Computed values

stannite SnCdAg<sub>2</sub>S<sub>4</sub> (lattice fixed to that of Ag<sub>2</sub>ZnSnS<sub>4</sub>) was studied in HSEsol, where its theoretical band gap equals 1.29 eV. Within hybrid DFT (HSE06), MoZr<sub>2</sub>C<sub>2</sub>N (P-3m1) is found to have a theoretical band gap of 0.00 eV. Within r2SCAN50, Zr<sub>3</sub>HfO<sub>8</sub> (Pmm2) is found to have a theoretical band gap of 9.07 eV. TaSc<sub>2</sub>LiO<sub>6</sub> (R3) ((0001) plane strained biaxially by +0.75%) was studied in GW (G0W0 from PBEsol), where its theoretical band gap equals 6.32 eV. Within hybrid DFT (HSE06), Zn<sub>2</sub>Pt<sub>2</sub>Rh<sub>2</sub>NbTa (C222) is found to have a theoretical band gap of 0.00 eV. Within mBJ, LiS (P-1) is found to have a theoretical band gap of 2.51 eV. Within SOGGA, Sr<sub>2</sub>PN (Cm) is found to have a theoretical band gap of 0.00 eV. Sn<sub>3</sub>HfS<sub>6</sub>Se<sub>2</sub> (R-3m) was studied in GW (G0W0 from r2SCAN), where its theoretical band gap equals 1.42 eV. CdCu<sub>2</sub>SiSeTe<sub>3</sub> (Cm) (uniaxial ε_[100] = -3%, ε<sub>⊥</sub> = 0) was studied in HISS, where its theoretical band gap equals 1.78 eV. TiMoS3Se (P3m1) (+2.25% uniaxial strain along [11-20]) was studied in HSE06+D3(BJ), where its theoretical band gap equals 0.00 eV. GeSi<sub>2</sub>C<sub>2</sub>Sn (P3m1) ([1-100]–[11-20] shear strain: +1.8%) was studied in HSE12s, where its theoretical band gap equals 0.00 eV. Within hybrid DFT (HSE06), InGaB2N4 (I-42m) (+1.6% biaxial strain in the (110) plane, other dimensions held) is found to have a theoretical band gap of 2.99 eV. RaMg2S3 (Immm) was studied in SCAN, where its theoretical band gap equals 2.66 eV. VHf<sub>3</sub>Si<sub>4</sub> (Pmmm) was studied in PBEsol+DMFT, where its theoretical band gap equals 0.00 eV. Within hybrid DFT (HSE06), MgBeGe<sub>2</sub>As<sub>4</sub> (I-42m) is found to have a theoretical band gap of 0.47 eV. Within hybrid DFT (HSE06), Sc<sub>3</sub>Y<sub>2</sub>N<sub>5</sub> (R3m) is found to have a theoretical band gap of 3.38 eV. Within hybrid DFT (HSE06), AgCuGa (Cc) is found to have a theoretical band gap of 0.00 eV. Within hybrid DFT (HSE06), Ag<sub>4</sub>KCsRb<sub>2</sub>Te<sub>4</sub> (C2/m) is found to have a theoretical band gap of 1.29 eV. Within AM05, TaScSr<sub>2</sub>O<sub>6</sub> (I4/m) is found to have a theoretical band gap of 3.37 eV. cubic BN was studied in DFT (PBEsol), where its theoretical band gap equals 4.28 eV. Experiment gives BN (F-43m) a band gap of 6.4 eV (cubic). Zr<sub>2</sub>La<sub>2</sub>O<sub>7</sub> (C2/m) was studied in r2SCANh, where its theoretical band gap equals 5.39 eV. Within r2SCAN+D3(BJ), TaY<sub>3</sub>O<sub>7</sub> (Cmcm) is found to have a theoretical band gap of 4.07 eV. Within hybrid DFT (HSE06), Cu<sub>5</sub>Be<sub>3</sub>S<sub>6</sub>Se<sub>2</sub> (P3m1) is found to have a theoretical band gap of 0.00 eV. Within DD-RSH-CAM+SOC, RbScS2 (P63/mmc) is found to have a theoretical band gap of 3.52 eV. Within DFT (r2SCAN), ScPdAg4 (F-43m) is found to have a theoretical band gap of 0.00 eV. Within hybrid DFT (HSE06), WN<sub>2</sub> (P6<sub>4</sub>22) is found to have a theoretical band gap of 1.60 eV. LaMgAuAg (R3m) was studied in HSEsol, where its theoretical band gap equals 0.00 eV. SnY (Cmcm) was studied in optB88-vdW+SOC, where its theoretical band gap equals 0.00 eV. AlGaBNAs<sub>2</sub> (Cm) was studied in DFT (PBEsol), where its theoretical band gap equals 0.00 eV. Y<sub>2</sub>RbCsSe<sub>4</sub> (P-6m2) was studied in DFT (r2SCAN), where its theoretical band gap equals 2.35 eV. rhombohedral Bi<sub>2</sub>Se<sub>3</sub> (R-3m) was studied in optB88-vdW, where its theoretical band gap equals 0.23 eV. In the lab, it shows a band gap of 0.27 eV (tetradymite, 298 K). H<sub>3</sub>SI (R3m) was studied in HSE06+D3, where its theoretical band gap equals 4.88 eV.